Task: estimate the DFT-r2SCAN result for the Fe-Al compound FeAl (Pm-3m) (in tension along [100], other stresses relaxed) (remark: a lower, probably false magnetic state was set aside; run without spin, though a magnetic state lies lower at the highest stress; past the first instability in r2SCAN).
Answer: frequency of the softest non-translational phonon mode in a small supercell under 7.5% tensile strain (negative values denote imaginary modes) -2.17 THz, frequency of the softest non-translational phonon mode in a small supercell under 10% tensile strain (negative values denote imaginary modes) -3.12 THz and frequency of the softest non-translational phonon mode in a small supercell under 17.5% tensile strain (negative values denote imaginary modes) -4.68 THz

Q: What does DFT-r2SCAN give for a Cu substitutional on Ta in LiNbO3-type LiTaO3?
A: The r_min(Cu–O), charge state q = +3 is 1.80 angstrom, the Cu displacement from the ideal lattice site, charge state +3 is 0.68 angstrom, the r_min(Cu–O), charge state q = +2 is 1.85 angstrom, the Cu displacement from the ideal lattice site, charge state +2 is 0.53 angstrom, the r_min(Cu–O), charge state q = -3 is 1.99 angstrom and the Cu displacement from the ideal lattice site, charge state -3 is 0.08 angstrom.

Q: What does RPBE give for Mo diffusion along the Σ3(111)[1-10] symmetric tilt GB in bcc W (remark: the same calculation in r2SCAN missed its lab check)?
A: The energy of substitutional Mo above the most favourable Mo configuration there is 0.00 eV, the energy difference between the substitutional Mo–vacancy pair on W sites and the most stable state of Mo there is 1.28 eV and the energy difference between the Mo interstitial or interstitialcy and the most stable state of Mo there is 0.93 eV.

Q: What does DFT-r2SCAN give for a near-interface dangling-bond defect on a Si atom bonded to three C atoms, in SiO2 on the polar (0001)/(000-1) surfaces of 4H-SiC (0.8 Å into the 4H-SiC from interface 1, the Si face, (0001), of 4H-SiC against SiO2, total charge +1, reaction: Si-H → H in one of that atom's back bonds) (remark: one path at one site in one model; an end point may not be fully relaxed; the same calculation in HSE06 missed its lab check)?
A: The energy of the transition state relative to the neutral passivated site alone and a hole at the valence edge of 4H-SiC is 2.19 eV and the energy of the final state relative to the neutral passivated site alone and a hole at the valence edge of 4H-SiC is 2.11 eV.

Task: estimate the PBEsol on HSE06 geometries result for a Sb–Zn defect pair (Sb(Sn)–Zn(Sn)) in rutile SnO2 (P42/mnm) (charge 0, spin 1/2, about Cs symmetry, nucleus: Sn with 6 O at 2.06 to 2.08 Å, 4.8 Å from the atom with the most spin, mean of 2 alike).
Answer: atomic spin population (Voronoi partitioning) 0.000 electrons

Q: What does r2SCAN on HSE06 geometries give for Ge on Al's site next to interstitial H in wurtzite AlN (P63mc) (charge +1, spin 1/2, about Cs symmetry, nucleus: H with 3 Al at 1.93 to 1.99 Å and 3 N at 2.10 to 2.16 Å, part of the defect and with the most spin) (remark: this charge is never the stable one)?
A: The ¹H isotropic hyperfine coupling constant is 1177 MHz, the electron–nuclear dipolar coupling A_dip of ¹H (A∥ = A_iso + 2A_dip) is -0.82 MHz and the atomic spin population (Voronoi partitioning) is 0.529 electrons.

Q: What does DFT-r2SCAN give for a Sb substitutional on Hf in HfZrO4 (hafnium zirconium oxide) (Pc) (net spin 1 μB at charge 0 and 0 μB at charge -1) (remark: one charge is never the lowest (negative U); the host also self-traps holes; such energies were too low in their lab check)?
A: The vertical emission energy for radiative hole capture at charge state -1 is 1.21 eV and the vertical optical transition energy for hole ionization at q = 0 is 3.31 eV.

Task: estimate the DFT-HSE06 result for a N substitutional on O in anatase TiO2 (I41/amd) (net spin 0 μB at charge +5 and 1 μB at charge +4) (remark: it has rearranged away from the named sites; one charge is never the lowest (negative U); the host also self-traps holes; such barriers missed their lab check, and real ones can be far lower).
Answer: classical barrier to hole trapping by the defect in charge state +4, from configuration-coordinate curves 0.11 eV